* trigonal ZnGeTeO6(0001) surface (P312): r2SCAN (remark: on (0001), O next to Zn, H to O) activation energy for H2O dissociation from the gas phase (this run's DFT functional) 0.44 eV, activation energy for H2O* dissociation (this run's DFT functional) 1.51 eV, H2O dissociation TS energy (functional used in this trial) 0.44 eV, energy of H2O fragments coadsorbed on neighboring sites, in the trial's functional -0.25 eV